Q: What does MACE-MPA-0 (machine-learned potential) give for tetragonal MnCoNi6 (space group P4/mmm) (+3% shear, axes [100] and [001])?
A: The energy relative to the unstrained cell is 4.034 meV/atom and the shear stress is 3.842 GPa.

Task: estimate the HSE result for a sheet of GaBCO (cell parameters taken from AlBCO).
Answer: calculated smallest direct gap 2.746 eV

Q: What does GGA-PBE give for hexagonal LiCo2 (space group P6_3/mmc) (ferromagnetically ordered) (remark: doubtful: it includes the strain energy of another functional's geometry)?
A: The formation energy is 0.21 eV per atom.

Task: estimate the LDA result for rhombohedral Co3Ni2Si10 (space group R-3m) (-1.5% isotropic strain within the (11-20) plane).
Answer: lattice constant c 45.30 Å, density 5.221 g/cm³, mean distance to the nearest neighbour 2.251 Å, shortest distance from Si to its first shell of neighbours 2.227 Å, longest distance from Si to its first shell of neighbours 2.650 Å and strain normal to the (11-20) plane 1.166 %

In the lab, MgAl2O4 (Fd-3m) shows a bulk modulus of 196 GPa (spinel, from single-crystal elastic constants).
Q: What does MACE-MPA-0 (machine-learned potential) give for magnesium aluminate spinel?
A: The bulk modulus is 186 GPa.

Q: What does GFN1-xTB (tight binding) give for SnSi5C6 (space group P3m1)?
A: The hole mass (harmonic mean over directions) is 1.193 m_e.

Task: estimate the GGA-PBE result for orthorhombic lanthanum vanadite (LaVO3) (space group Pnma) (antiferromagnetic order between adjacent (110) planes) (remark: doubtful).
Answer: density of states within about 0.4 eV of the Fermi level 0.613 states/eV per atom

Q: What does GGA-PBEsol give for cubic AgCu2Sn (space group F-43m) (at 8 GPa)?
A: The volume is 14.6 Å³ per atom.

Task: estimate the WC result for bcc gallium (space group Im-3m) (remark: doubtful).
Answer: mean Fermi velocity 15.72 10⁵ m/s

Task: estimate the GGA-PBEsol result for 4H-silicon carbide (relaxed from P63mc polymorph 1).
Answer: energy relative to the P3m1 structure -0.33 meV/atom

Task: estimate the GGA-PBE result for Cs6OBr4 (space group R-3c).
Answer: volume 45.6 Å³ per atom

Task: estimate the GGA-PBEsol result for rhombohedral RuNiAl4 (space group R-3m).
Answer: density 4.715 g/cm³, mean distance to the nearest neighbour 2.463 Å, lattice constant a 4.032 Å, lattice constant c 20.09 Å and mean distance from the Al site to its 10 nearest neighbours 2.714 Å